| Formula | System | Functional | Remark | Result |
|---|---|---|---|---|
| crystalline GaP (F-43m) containing 6.25 Si_P impurities per hundred P sites (1.5×10²¹ cm⁻³) | regularly spaced neutral dopants, constrained to the pristine r2SCAN cell, no SO coupling | LAK on r2SCAN geometries | not checked against measurements | E_VBM − EF (pristine host, rigid bands, equal hole concentration) 0.324 eV; density of states at the Fermi energy for a rigid-band model of the pristine host with equal hole density 7.6e+21 per eV per cm³ |
| Si | silicon-germanium pair (Siᵢ–Ge_Si), N↑ − N↓ equivalent to 1 μB at q = +1 and 0 μB at q = 0, higher-lying local minimum at q = 0 | DD-r2SCAN | one charge is never the lowest (negative U); it has rearranged away from the named sites | ΔQ (+1/0) 4.18 amu^½ Å; largest single-atom relaxation between charge states +1 and 0 0.72 angstrom |
| cyclo[CCH₂CHCHCHCHCH₂CH]* dissociating to cyclo[CCCH₂CHCHCHCHCH₂]* + H* on the θ-phase CuAl₂(101) surface with Al/Cu termination | - | RPBE//rev-vdW-DF2 | not checked against measurements; the surface itself rearranges | ΔEr (each adsorbed species calculated separately) 0.43 eV |
| O diffusion along the Σ13 (320)[001] symmetric tilt grain boundary in fcc Cu | - | RPBE | the same calculation in r2SCAN missed its lab check | interstitial O migration energy along [001] 0.41 eV; interstitial O migration energy along [2-30] 1.21 eV |
| first TS on the Si–O cleavage pathway for water attack on the SiO₂ model cluster Si(OH)₂F-OSiH₃ in aqueous solution | 6 further explicit waters, in pure water, associative path; at this point: Si-O forms | ωB97M-V/SMD//B3LYP-D4 | - | Wiberg bond index of the Si–O bond to the leaving group 0.72; partial charge on the central Si from IAO population analysis 1.94 e; IAO-derived partial atomic charge on the O being displaced -1.02 e; Si-O Wiberg bond order (forming bond) 0.24 |
| gas-phase dissociation Zr(tBu)(OMe)3⁺ → Zr(tBu)(OMe)2 + OCH3⁺ (rearranged) | - | ωB97M-V//ωB97X-D3(BJ) | not checked against measurements | 0 K dissociation energy 5.39 eV |
| Ga-Zn-O in the amorphous phase (Ga:Zn at. ratio 2:1) | O atom (bonded to 2 Ga and 1 Zn; 3.20 Å from the defect) at interstitial H (charge +1; as a hydroxyl; nearest metals Zn at 2.4 Å, Ga at 2.5 Å, Ga at 2.8 Å, Ga at 2.8 Å and Ga at 2.9 Å) | LAK on r2SCAN geometries | such values missed their lab check; a learned potential made the glass; includes a lasting rearrangement of the glass | ¹⁷O QCC (C_Q) 5.04 MHz |
| In-Ga-O in the amorphous phase (In:Ga at. ratio 1:5) | In atom (with a share of the trapped electrons; neighbours O at 2.16, 2.16, 2.22 and 2.35 Å; nearest metal Ga at 2.66 Å; 5.17 Å from the defect) at interstitial H (charge -1; as a hydroxyl; nearest metals Ga at 2.5 Å, In at 2.7 Å, Ga at 2.7 Å, Ga at 2.9 Å and Ga at 2.9 Å) | LAK on r2SCAN geometries | such values missed their lab check, which had only other elements; a learned potential made the glass; metals trap two of the electrons, and in HSE06 such forms are almost never as stable as charge +1; the sign means little, as η is near 1 | ¹¹⁵In quadrupolar coupling constant C_Q 319 MHz; electric-field-gradient (EFG) asymmetry η 0.93 |
| a single In adatom on bare TaC(100) | - | transition-state theory on r2SCAN+rVV10 | this method missed its lab check on barriers | k_hop per path along the easiest direction (T = 25 °C) 4.8e+08 s⁻¹; k_hop per path along the easiest direction (T = 100 °C) 2.1e+09 s⁻¹; k_hop per path along the easiest direction (T = 250 °C) 1.2e+10 s⁻¹; k_hop per path along the easiest direction (T = 400 °C) 3e+10 s⁻¹ |
| otherwise clean GaAs(001) with the β2(2×4) reconstruction | reaction Al(CH3)2* → AlCH3* + CH3* (decomposition of an adsorbed fragment; the group's CH3 moves to a surface Ga atom that is two bonds from its site, and its Al atom bonds to a surface As atom that is bonded to its site) at a threefold atom at the trench's edge and the dimer atom that it bears (Ga-CH3 and As-Al(CH3)2), surface cell area 2.55 nm² | rev-vdW-DF2//r2SCAN+rVV10 | not checked against measurements; the surface rearranged as it relaxed | energy of the products relative to the reactants 0.58 eV |
| Ti substituting for Al at the Σ5 (210)[001] symmetric tilt grain boundary in CsCl-type NiAl | one solute atom per 0.73 nm² | r2SCAN | not checked against measurements | impurity segregation energy at the most favourable site with respect to a substitutional lattice site in bulk NiAl (negative = exothermic) -0.67 eV |
| a 3-atom Re cluster on a free monolayer of MoS2, with one top S in 16 missing | lowest heaped or upright form | r2SCAN+rVV10 | - | r_min(Re-Re) within the cluster 2.21 angstrom; nearest-neighbour distance to surface S 2.38 angstrom; sum of the Bader charges of the cluster atoms 0.65 e; μ_spin(cluster), Hirshfeld 1.2 Bohr magnetons; adhesion energy from a single-point free-cluster reference at the supported geometry (positive if bound) 7.34 eV |
| an O vacancy near the interface of HfSiO4 on Si(001) | 2.7 Å into the amorphous HfSiO4 from interface 1, the upper (001) face of Si against HfSiO4, total charge 0, reaction: the O vacancy + H2 → 2 H on its cations | RPBE | one path at one site in one model; the end differs between HSE06 and r2SCAN; not checked against measurements | energy of the final state with respect to the neutral site plus free H₂ 0.23 eV |
| one Pt atom adsorbed on (2×1)-O/W(110) with 1/2 ML O at 3-fold hollow sites | before reaction with the surface | PBEsol | the same calculation in r2SCAN+rVV10 missed its lab check; the program warned about an electronic state | atomic binding energy to the surface, referenced to the atom in vacuum (positive if bound) 6.02 eV |
| borosilicate glass with an atomic ratio B:Si = 4:15 (modeled as Si₃₀B₈O₇₂) | one HF molecule, at one cell's bottleneck, in a ring of 8 Si and 8 O atoms, centred 1.85 Å from the nearest atom of the undisturbed glass, closest contact H to O 1.63 Å | r2SCAN+rVV10 | the glass is a bond-switching model | diffusion jump length λ 2.5 angstrom; maximum host-atom displacement between the endpoints of the migration step 0.4 angstrom; Em of that single hop from its higher-energy site (coarser settings) 0.06 eV; barrier height of that single hop above the lower of its two minima, at coarser numerical settings 0.13 eV |
| tetragonal (P42/nmc) ZrO2 with Ca on 6.25% of the cation sites and Nb on 12.5% of the cation sites | stress-free, one quasi-random Zr26Nb4Ca2O64 cell | r2SCAN+rVV10 | the cell is held, and may deform if free | effective polar optical phonon frequency 180 cm⁻¹ |